First-principles data

Q: What does GGA-PBEsol give for ScHfIrCo [F-43m]?
A: The unit-cell edge length a is 6.325 Å, the density is 12.46 g cm⁻³, the avg. NN distance r_NN is 2.739 Å and the mean bond length at the Hf site for 8-fold coordination is 2.739 Å.

Q: What does EAM (force field) give for Pt9Ag2Au4 [P-1]?
A: The K_0 is 209 GPa.